Simulation summary

When an O atom (bonded to 1 In, 1 Ga and 2 Zn at 1.80 to 2.34 Å) in low-density non-crystalline InGaZnO4 (mass density 5.24 g/cm³) (non-defective cell, melt-quench realization 5) is calculated with r2SCAN with semicore states (remark: such values missed their lab check; a learned potential made the glass; the sign means little, as η is near 1), the quadrupole coupling C_Q of ¹⁷O is 3.41 MHz.